1. ZrSnO₄ (C2), +1% biaxial strain in the (001) plane: MACE-MPA-0+D3(BJ) (machine-learned potential) E_strain 0.332 meV/atom, direction-averaged in-plane stress σip (positive for tension) 0.233 GPa
2. MgCo₂O₄ (Pmmn): DFT-PBE calculated direct band gap 0.647 eV
3. Sm₃VSb₅ (P6₃/mcm): DFT-PBE mean atomic volume 26.1 Å³/atom
4. WRu₂Co₃ (P3m1): DFT-PBE calculated band gap 0.00 eV